Calculated properties

- ordered Si₀.₅Ge₀.₅ in P6₃mc, -3% biaxial strain in the (11-20) plane: PET-OMAD-S (machine-learned potential) wavenumber of the lowest-lying optical phonon at the Brillouin zone centre (negative if imaginary) 47.08 cm-1
- cubic TiSrO₃ in Pm-3m, at 12 GPa: PET-MAD-S 1.6 (machine-learned potential) wavenumber of the lowest-lying optical phonon at the Brillouin zone centre (negative if imaginary) 139.5 cm-1
- cadmium beryllium nitride (CdBe₂N₂) in P-3m1: GGA-PBEsol wavenumber of the lowest-lying optical phonon at the Brillouin zone centre (negative if imaginary) 105.7 cm-1, relative permittivity εr (electronic contribution, averaged over directions) 7.519, n∞ (orientational average) 2.742
- lithium silver indium telluride (LiAgIn₂Te₄) in I-4: PET-OMAD-S (machine-learned potential) wavenumber of the lowest-lying optical phonon at the Brillouin zone centre (negative if imaginary) 38.49 cm-1
- zirconium nitride (ZrN) in P6₃/mmc: SevenNet-l3i5 (machine-learned potential) wavenumber of the lowest-lying optical phonon at the Brillouin zone centre (negative if imaginary) 169.6 cm-1
- β-MgCl₂ in P-3m1, +1% biaxial strain in the (0001) plane: PET-OMat-S+D3(BJ) (machine-learned potential) wavenumber of the lowest-lying optical phonon at the Brillouin zone centre (negative if imaginary) 158.7 cm-1
- MgGeI₄, 2D form, on the lattice of CdGeI4: GGA-PBEsol wavenumber of the lowest-lying optical phonon at the Brillouin zone centre (negative if imaginary) 49.03 cm-1
- LuNaSSe in I41md, +1.5% uniaxial strain along [110]: r²SCAN+D3(BJ)-ATM wavenumber of the lowest-lying optical phonon at the Brillouin zone centre (negative if imaginary) 59.82 cm-1, relative permittivity εr (electronic contribution, averaged over directions) 5.594, n∞ (orientational average) 2.365